Calculations on a sheet of CdBr2 in P63mc (4 layers) with vdW-DF-cx yield an E_vac − E_CBM of 4.40 eV.

With PBEsol, we obtain for the (010) surface of LaTaN2O in Pbcm (5.6 Å film) an E_vac − E_CBM of 2.28 eV.